r2SCAN run on tetragonal Mg4GeSe5 (I4/m) (remark: without LO-TO splitting) finished: highest Γ-point phonon frequency = 235 cm⁻¹